DFT results

* Ba1 Ga1 Nb1 O6 Sr1 in F$\bar{4}$3m, #216, (110) surface plane: r²SCAN surface energy 1.2 J/m²